{"compound": "Ta5Mo4Mn", "space_group": "P4/mmm", "method": "r²SCAN", "phonon energy ħω below which 50% of the resistivity ρ(77 K) arises [meV]": 18}
{"compound": "SrPd2SnSi", "space_group": "P4/nmm", "method": "PBEsol + spin-orbit coupling", "phonon energy ħω below which 50% of the resistivity ρ(77 K) arises [meV]": 7.5}